First-principles data

Mo3S2SeTe3 [Cm], at 2 GPa / rVV10 (remark: without LO-TO splitting) / maximum zone-center phonon frequency (no LO-TO splitting) 384 cm^-1